DFT results

LDA predicts that the NbOI2-type TaOCl2 monolayer (polar initial guess, then relaxed) (remark: the same calculation in r2SCAN+rVV10 missed its lab check; it has no polar well) has a polar metal displacement dM along the metal–oxygen chain of 0.000 Å.